Computed values

According to PET-OMAD-S (machine-learned potential), the Sn_In defect (site 2 of 3) in LaCu6In6 (C2/m, No. 12) (1/12 substitution) has an energy of substitution of -0.07 eV.
According to r2SCAN+SOC, the Mg_Zn defect in Ti2TaZn6 (P6/mmm, No. 191) (1/18 substitution) (remark: doubtful: it includes the strain energy of another functional's geometry) has an energy of substitution of 0.97 eV.
At the optB88-vdW level, the Ni_Hf defect in cubic Hf3N4 (1/12 substitution) (remark: doubtful: it includes the strain energy of another functional's geometry) shows an energy of substitution of 7.05 eV.
At the LDA level, the Re_Li defect (site 1 of 2) in hexagonal LiO (1/16 substitution) (remark: doubtful: it includes the strain energy of another functional's geometry) shows an energy of substitution of -4.57 eV.
According to PBEsol, the Zn_Ga defect in rock-salt GaTe (Fm-3m, No. 225) (1/27 substitution) (remark: doubtful) has an energy of substitution of -0.16 eV.
At the r²SCAN level, the Si_Bi defect in SrBi2Al2O7 (R32, No. 155) (1/8 substitution) shows an energy of substitution of -2.63 eV.
At the HSE06 level, the Cd_Ag defect in Pd2Au5Ag (Pbam, No. 55) (1/4 substitution) shows an energy of substitution of -0.90 eV.
According to r²SCAN, the Ag_Zn defect (site 1 of 4) in Ti3NbZn8 (P3m1, No. 156) (1/24 substitution) has an energy of substitution of 0.70 eV.
At the PET-OMat-S (machine-learned potential) level, the Hf_Cu defect in chalcopyrite CuBSe2 (1/8 substitution) shows an energy of substitution of 2.65 eV.
At the mBEEF level, Zn substituting for Ga in CuGaSiSe4 (I-4) (1 in 5) (remark: doubtful: it includes the strain energy of another functional's geometry) shows an energy of substitution of 0.66 eV.
At the r2SCAN+SOC level, the Li_Sn defect in Pb3SnSe2Te2 (P4mm, No. 99) (1/4 substitution) (remark: doubtful: it includes the strain energy of another functional's geometry) shows an energy of substitution of -1.07 eV.
At the MACE-MPA-0 (machine-learned potential) level, Al substituting for Sn (site 1 of 3) in Ba2Ir3AgSn4 (C222) (1 in 12) shows an energy of substitution of -0.25 eV.